Mn6BSiGe in P-6 by MACE-MPA-0 (machine-learned potential) => v_t (polycrystal) 3.479 km s⁻¹, Debye temperature from elastic constants 511.6 K
BiIr4As3S4 in R3 by DFT-r2SCAN => v_t (polycrystal) 3.158 km s⁻¹, Debye temperature from elastic constants 403.3 K
Pb3SrNaB3N6 in R-3m by DFT-HSE06 => v_t (polycrystal) 2.497 km s⁻¹, Debye temperature from elastic constants 332.7 K
Zn4SbPN6 in Cm by PET-OMAD-S (machine-learned potential) => v_t (polycrystal) 3.601 km s⁻¹, Debye temperature from elastic constants 528.0 K
W5CrB8 in C2 by MACE-MPA-0 (machine-learned potential) => v_t (polycrystal) 3.724 km s⁻¹, Debye temperature from elastic constants 584.6 K
Ir3Ru3Zr2HfSc3 in Imm2 by DFT-r2SCAN => v_t (polycrystal) 2.849 km s⁻¹, Debye temperature from elastic constants 368.8 K
Co2Fe7Zr2Hf in C2 by PET-OMat-S (machine-learned potential) => v_t (polycrystal) 2.591 km s⁻¹, Debye temperature from elastic constants 359.3 K
Rb2MgHF3 in Immm by DFT-PBEsol => v_t (polycrystal) 2.355 km s⁻¹, Debye temperature from elastic constants 308.6 K
Li2ScInTe4 in Fdd2 by DFT-PBEsol => v_t (polycrystal) 1.904 km s⁻¹, Debye temperature from elastic constants 215.1 K
Cd4Mg2YLa in P4/mmm by DFT-HSE06 => v_t (polycrystal) 2.158 km s⁻¹, Debye temperature from elastic constants 246.0 K
Ru3Pd5Cr in Imm2 by MACE-MPA-0 (machine-learned potential) => v_t (polycrystal) 2.686 km s⁻¹, Debye temperature from elastic constants 366.2 K
Ga4PdNiCo4Ir2Mn4 in I-42m by MACE-MPA-0 (machine-learned potential) => v_t (polycrystal) 2.599 km s⁻¹, Debye temperature from elastic constants 369.3 K